{"compound": "the reaction CHCHC* → CHCC* + H* on Si-terminated ZrSi2(021) (axes c < a < b)", "method": "r2SCAN+rVV10//rev-vdW-DF2", "remark": "not checked against measurements", "reaction energy relative to isolated adsorbed species, without coadsorbate interactions [eV]": 0.15}
{"compound": "Hf(NMe2)4 adsorbed on bare Au(111)", "system": "coverage 0.86 per nm², intact", "method": "vdW-DF2", "remark": "the same calculation in r2SCAN+rVV10 missed its lab check; the real surface's reconstruction is left out", "ΔE_ads (negative means binding) [eV]": -1.04}
{"compound": "SiH(NMe2)3 adsorbed on bare InP(110)", "system": "associative (non-dissociative) adsorption at 0.68 nm⁻²", "method": "HSE06-D3//r2SCAN+rVV10", "remark": "the same calculation in r2SCAN+rVV10 missed its lab check", "ΔE_ads (negative means binding) [eV]": -1.29}
{"compound": "CH3OH* dissociating to CH3* + OH* on Al/Cu-terminated η2 CuAl(001) in the b < c < a axis convention", "method": "rev-vdW-DF2", "C–O distance in the transition state, breaking bond [angstrom]": 2.10, "magnitude of the TS imaginary frequency with the slab atoms held fixed [cm⁻¹]": 417, "total net Bader charge of the adsorbed species in the TS geometry [e]": -0.65, "ZPE difference between transition state and initial state [eV]": -0.15}
{"compound": "rutile TiO2", "space_group": "P42/mnm", "system": "Mg_Ti center, net spin moment: 0 μB for charge 0, 1 μB for charge -1, metastable defect configuration for charge -1", "method": "HISS", "remark": "the same atoms are lower as another defect; one charge is never the lowest (negative U); depends on the cell's size; the host also self-traps holes; such values missed their lab check", "emission linewidth at 0 K for hole capture by the -1 charge state [eV]": 0.63}
{"compound": "gas-phase protolytic ligand exchange between NbI5 and (CH3)2NNH2 forming Nb(CH3N(CH3)NH)I4 and HI", "method": "ωB97M-V//ωB97X-D3(BJ)", "remark": "this method missed its lab check on transition metals' reaction enthalpies", "H(products) − H(reactants) at 298 K [kJ/mol]": -60.9, "free enthalpy of reaction Δ_rG at 100 °C and 1 bar [kJ/mol]": -50.3, "free enthalpy of reaction Δ_rG at 200 °C and 1 bar [kJ/mol]": -47.8, "free enthalpy of reaction Δ_rG at 300 °C and 1 bar [kJ/mol]": -45.6, "free enthalpy of reaction Δ_rG at 400 °C and 1 bar [kJ/mol]": -43.6}
{"compound": "isolated O adatom on Ir(100)", "method": "r2SCAN+rVV10", "remark": "this method missed its lab check on barriers", "adatom migration barrier for hopping in the most favourable direction [eV]": 0.310}
{"compound": "step in which adsorbed NH3 and adsorbed I react to give adsorbed NH2 and adsorbed HI on Mo(111)", "method": "RPBE//rev-vdW-DF2", "remark": "not checked against measurements", "reaction energy relative to isolated adsorbed species, without coadsorbate interactions [eV]": 1.91}
{"compound": "heavily tin-doped GaSb (F-43m, 1.1×10²¹ dopant atoms/cm³ on 6.25% of the gallium sites)", "system": "ordered doping with neutral centers, lattice parameters constrained to undoped r2SCAN+rVV10 values, excluding spin-orbit coupling", "method": "TASK on r2SCAN geometries", "remark": "not checked against measurements", "Fermi velocity relative to that of the undoped band, corrected for supercell zone folding": 1.01, "unfolded spectral weight at the Fermi wave vector k_F [%]": 71, "site-projected band weight on Sn (Fermi surface) [%]": 11, "percentage contribution of the replaced atom to the undoped band at the Fermi level [%]": 2.9}
{"compound": "initially bare amorphous Al2O3, after adsorbing 0.9 HBr per nm²", "system": "1.11 nm² cell", "method": "HSE06//r2SCAN+rVV10", "remark": "a rebuilt layer, which a real surface needn't reach; one patch of a glass that a learned potential made", "highest occupied energy level in the top half of the slab with respect to vacuum [eV]": -7.71, "LUMO energy of the top half of the slab with respect to the vacuum level [eV]": -2.89}
{"compound": "CaF2(111)", "system": "reaction Ca* + 2 F* + CO(g) → Ca vacancy + CaF2(CO)(g) at a top Ca atom (originally bonded to 7 F), 1.52 nm² cell", "method": "rev-vdW-DF2//r2SCAN+rVV10", "remark": "not checked against measurements", "overall ΔE per removed atom [eV]": 5.57}
{"compound": "amorphous SiO2 slab bearing 4.1 OH per square nanometer of surface", "system": "band of the O-H stretch of hydrogen-bonded OH bonded to Si (the lower in wavenumber of 2 such; one mode per cell) at the reacting site before the step O-H* + SiMe3(OMe) → O-SiMe2(OMe)* + CH4, in-plane cell area of 1.5 nm²", "method": "rev-vdW-DF2", "remark": "one small patch, and a learned potential made the glass", "average length of the bonds undergoing the stretching vibration [angstrom]": 0.986}
{"compound": "clean diamond(100)-(2×1) surface with symmetric dimers", "system": "C atom (in C2H5O; bonded to 3 H and C) of reacted EtOH (split into C2H5O (on C) and H (on C)), θ = 0.99 nm⁻²", "method": "r2SCAN ΔSCF on r2SCAN+rVV10 geometries", "remark": "other products may be lower", "binding energy E_b of the carbon 1s level with respect to the vacuum level of the surface without adsorbates (calibrated to one measured line) [eV]": 290.38, "binding energy offset of the carbon 1s photoemission peak from the substrate's own peak [eV]": -0.57, "ΔBE_initial(C 1s) vs. substrate peak [eV]": -2.13, "final-state contribution to the C 1s core-level shift relative to the substrate peak [eV]": 1.56}
{"compound": "As1 Ga1", "system": "Zn_Ga–V_As, μ_tot(q = -1) = 1 μB, μ_tot(q = -2) = 0 μB", "method": "HSE06", "remark": "one charge is never the lowest (negative U); one vibration describes it poorly; such values missed their lab check", "HR factor, q = -1, starting at the q = -2 geometry": 45, "effective phonon energy at charge -1, -1/-2 configuration coordinate [meV]": 9, "HR factor, q = -2, starting at the q = -1 geometry": 36, "effective phonon energy at charge -2, -1/-2 configuration coordinate [meV]": 13, "emission linewidth at 0 K for hole capture by the -2 charge state [eV]": 0.12}
{"compound": "diffusion of the pair of substitutional P and a vacancy on Si sites along the coincidence interface of tetragonal WSi2(110) with Ti-terminated TiN(111)", "system": "periodic interface cell with 4:9 surface cells, 0.2° between the lattices, TiN strain 1.2% × 0.4%", "method": "PBEsol", "remark": "the same calculation in r2SCAN missed its lab check; an idealized interface", "ΔE_m ([-111]) [eV]": 2.63, "migration energy in the plane, orthogonal to [-111] [eV]": 2.63, "migration barrier along the easiest direction, referenced to bulk [eV]": 1.67, "migration barrier in the easiest direction minus the bulk's, plus the segregation energy [eV]": 0.50}
{"compound": "a single Na adatom on Cu(111)", "method": "r2SCAN+rVV10", "remark": "this method missed its lab check on barriers; a barrier under about 0.01 eV isn't resolved", "adatom migration barrier for hopping in the most favourable direction [eV]": 0.006}
{"compound": "bulk GaSb (F-43m) in which 1.56% of the antimony sites are occupied by carbon (impurity density 2.7×10²⁰ cm⁻³)", "system": "ordered doping with neutral centers, lattice parameters constrained to undoped r2SCAN+rVV10 values, excluding spin-orbit coupling", "method": "LAK on r2SCAN geometries", "remark": "not checked against measurements", "distance of the Fermi level below the top of the valence band when as many holes are added to the undoped host's rigid bands [eV]": 0.164, "density of states at the Fermi energy for a rigid-band model of the pristine host with equal hole density [per eV per cm³]": 2.6e+21}
{"compound": "rock-salt PbSe", "space_group": "Fm-3m", "system": "F on Se's site", "method": "DD-RSH-CAM", "r_min(F–Pb), charge state q = +1 [angstrom]": 2.48, "displacement of F from the lattice site in charge state +1 [angstrom]": 0.84}
{"compound": "amorphous gallium zinc oxide with an atomic Ga:Zn ratio of 1:5", "system": "O atom (bonded to 1 Ga and 3 Zn; 3.87 Å from the defect) at an O vacancy holding one H (charge +1; as H on metal; the missing O was bonded to 4 Zn; nearest metals Zn at 1.9 Å, Zn at 2.0 Å, Zn at 2.0 Å, Zn at 2.4 Å and Zn at 3.1 Å)", "method": "r²SCAN", "remark": "such values missed their lab check; a learned potential made the glass", "¹⁷O quadrupole coupling C_Q (eQV_zz/h) [MHz]": -2.80, "η_Q": 0.45}
{"compound": "an O vacancy with added 2 H near the interface of Al2O3 on Al0.25Ga0.75N(0001)", "system": "0.8 Å into the amorphous Al2O3 from interface 1, the Ga face, (0001), of Al0.25Ga0.75N against Al2O3", "method": "HSE06", "remark": "one site in one model; a nearby site is lower; a lower state of another sort isn't counted; a lower structure may be missing; the passivant doesn't stay bonded at the defect; includes a wider rearrangement of the stack; its depth differs with its charge; not checked against measurements", "binding energy of 2 H atoms with respect to free atoms, positive for bound, Fermi level at the Al0.25Ga0.75N valence-band edge [eV]": 8.21}
{"compound": "reaction Ti(Cp)* → Ti* + (Cp)* on Si/Ti-terminated Ti5Si3(0001)", "method": "harmonic transition-state theory on rev-vdW-DF2", "remark": "this method missed its lab check on barriers; the program warned about an electronic state", "log10(k_rev/s⁻¹) at 300 °C, per site at unit coverages": 6.4}
{"compound": "near-interface P vacancy in a pseudomorphic In0.5Ga0.5As/InP(001) heterostructure", "system": "depth 2.3 Å in InP from interface 1, 4 In nearest neighbours", "method": "HSE06", "remark": "one site in one model; a metastable level; this method missed its lab check; includes rebonding", "Franck–Condon (vertical) charge transition level, 0 → -1, above the In0.5Ga0.5As valence band edge [eV]": 0.97, "Franck-Condon shift in the final state of the 0 → -1 charge transition [eV]": 0.46, "Franck–Condon (vertical) charge transition level, -1 → 0, above the In0.5Ga0.5As valence band edge [eV]": 0.13, "Franck-Condon shift in the final state of the -1 → 0 charge transition [eV]": 0.38, "1D configuration coordinate offset ΔQ, charge states 0/-1 [amu^½ Å]": 14.2}
{"compound": "cubic Al3 Sc1", "space_group": "Pm-3m", "system": "free-standing (111) nanofilm (thickness 0.71 nm), 3 atomic planes, ordered array of 3.5 Cl adatoms per nm² on the upper surface, at 300 K, current flow in the [10-1] direction", "method": "r²SCAN", "remark": "not checked against measurements; for the clean film: very sensitive to the Fermi level", "ballistic conductance relative to the clean film along the same crystal direction": 1.03}
{"compound": "the reaction Al(N(CH3)2)F* → Al(N(CH3)2)* + F* on Al/Ru-terminated RuAl(110)", "method": "RPBE//rev-vdW-DF2", "remark": "the top lies below the separated reactants or products", "E_TS − E_IS, with the adsorbed reactant as initial state [eV]": 0.70}
{"compound": "Ta((CH3)3CN) adsorbed on Al-terminated Al3Ta(110) precovered with 17.2 Al per nm²", "system": "in-plane cell area 1.4 nm²", "method": "rev-vdW-DF2", "remark": "the surface itself rearranges; the layer rearranges into a higher form than its reference, and a lower one may exist; an adsorbed state may be short-lived", "net Bader charge of the adsorbate [e]": -2.13, "adsorption-induced work function change [eV]": -0.71, "top harmonic vibrational frequency of the adsorbed species [cm⁻¹]": 3006}
{"compound": "Si dangling bond plus S, back-bonded to two Si and one O, near the interface of a HfO2/SiO2 stack on Si(001)", "system": "0.5 Å into the silicon from its lower (001) interface with SiO2 (interface 4)", "method": "r²SCAN", "remark": "one site in one model; the site was built around H, so may be tight; a lower structure may be missing; the passivant also bonds to other atoms; its rebonding leaves an atom further out short of a bond; not checked against measurements", "energy required to remove the S atom to a free neutral atom at fixed defect charge 0 [eV]": 4.15, "binding energy E_b with respect to a free S atom (E_F at the Si VBM, E_b > 0 if bound) [eV]": 4.15}
{"compound": "m-HfO2", "system": "Mg_Hf–Ti_Hf, charge -1, spin 1/2, about C1 symmetry, nucleus: Ti with 7 O at 1.78 to 2.40 Å, part of the defect, 4.2 Å from the atom with the most spin", "method": "PBEsol on HSE06 geometries", "remark": "transition-metal guests' couplings missed their lab check; this charge is never the stable one", "isotropic part of the ⁴⁷Ti hyperfine tensor [MHz]": 0.01, "axial component of the ⁴⁷Ti hyperfine tensor, (A∥ − a_iso)/2 [MHz]": -0.03}
{"compound": "reaction Zr(CH3NCH2)(N(CH3)2)2(Cp)* → Zr(N(CH3)2)2(Cp)* + CH3NCH2* on Al-terminated D023-ZrAl3(110)", "method": "rev-vdW-DF2", "remark": "this method puts whole depositions too far uphill", "reaction energy relative to isolated adsorbed species, without coadsorbate interactions [eV]": -0.54}
{"compound": "amorphous indium gallium oxide with an atomic In:Ga ratio of 1:5", "system": "Ga atom (bonded to 4 O at 1.81 to 1.90 Å) (the lower in coupling of 2 such), pristine, quenched model 3", "method": "LAK on r2SCAN geometries", "remark": "such values missed their lab check; a learned potential made the glass", "nuclear quadrupole coupling constant C_Q of ⁷¹Ga [MHz]": -23.5}
{"compound": "amorphous indium gallium oxide with an atomic In:Ga ratio of 1:2", "system": "O atom (of a hydroxyl; neighbours Ga at 1.85 Å (which has 4 O), In at 2.15 Å (6 O); H at 0.974 Å; 0.97 Å from the defect) at interstitial H (charge +1; as a hydroxyl; nearest metals Ga at 2.4 Å, In at 2.6 Å, In at 2.7 Å, In at 3.0 Å and Ga at 3.1 Å), 1 eV broadening applied, energy calibrant: measured ZnO peak", "method": "r2SCAN with a full core hole", "remark": "such values missed their lab check; a learned potential made the glass", "X-ray absorption onset E_onset at the O K edge (0.25 Mb criterion) [eV]": 534.01, "center of mass of the O K-edge XAS spectrum between 528 and 548 eV [eV]": 539.50, "O K-edge absorption peak energy (single peak) [eV]": 537.8}
{"compound": "trigonal S2 Zr1", "space_group": "P-3m1", "system": "1T phase, slip plane (0001), shear direction [-1100], remaining stresses relaxed to zero", "method": "r2SCAN+rVV10", "remark": "the indices depend on the axes' setting, which may be turned 180° about c from the usual one", "d(Zr–S) of the most stretched bond at shear strain γ = 14% [angstrom]": 2.567, "d(Zr–S) of the most stretched bond at shear strain γ = 17.5% [angstrom]": 2.567}
{"compound": "scandium and chlorine co-doped monoclinic ZrO2 (P21/c) with cation-site and anion-site dopant fractions of 6.25% and 3.12% respectively", "system": "relaxed lattice parameters and positions (zero stress), one Zr30Sc2O62Cl2 SQS, no configurational averaging", "method": "HSE06", "remark": "not checked against measurements", "calculated band gap (counting any defect levels) [eV]": 5.18}